DFT results

According to r²SCAN+rVV10, a free-standing (011) film of 16 cation layers cut from polar orthorhombic (Pca21) Hf0.5Zr0.5O2 (polar axis c, Hf and Zr in alternate planes, bare) (remark: not checked against measurements; it may have no barrier to the lower form; only metastable) has a polar displacement in the film's middle as a share of the bulk's (along the bulk's direction) of 63 %, a polar displacement of the cations relative to the anions in the film's middle (in-plane magnitude) of 0.189 Å and a polar displacement of the cations relative to the anions in the film's middle (toward the positive face) of 0.066 Å.

At the r²SCAN+rVV10 level, an unsupported 10-cation-layer (111) slab cleaved from ferroelectric o-HfO$_2$ (Pca21) (P ∥ c, OH⁻(ads) on the P+ face and H⁺(ads) on the P− face, 1 of each per 45 Å² cell) (remark: not checked against measurements) shows a polar displacement in the film's middle as a share of the bulk's (along the bulk's direction) of 103 %, a polar displacement of the cations relative to the anions in the film's middle (in-plane magnitude) of 0.235 Å and a polar displacement of the cations relative to the anions in the film's middle (toward the positive face) of 0.180 Å.